Computed values

formula & system & method & remark & net Bader charge of the lanthanum atom under attack [e] & net atomic charge of the leaving O from Bader analysis [e] & Bader charge on the N atom of the molecule [e] & Bader charge of the transferred hydrogen [e] \\
\hline
amorphous phase of La2O3 & reaction La-O + NH3 → La-NH2 + H-O of one molecule with one La-O bond, transition state at a representative La–O bond (2.36 Å), attacked La environment 6 O, leaving O environment 4 La at 100°, 120° and 133° to the bond & r²SCAN+rVV10 & a learned potential made the glass; other bonds change too; the attacked bond doesn't fully break; a higher saddle may lie on the way & 2.06 & -1.38 & -1.45 & 0.53 \\